crystal	symmetry	functional	unscreened Drude plasma frequency ħω_p [eV]	lowest unscreened intraband plasma energy over electric-field directions [eV]	lowest bulk plasmon energy [eV]	LSPR quality factor −ε′/ε″ (λ = 633 nm)	total solar absorptance of an opaque surface [%]	luminous transmittance of a 10 nm thick film [%]
hexagonal HfCuGa	P-6m2	DFT (r2SCAN)	2.88	2.05	14.27	0.08	47	29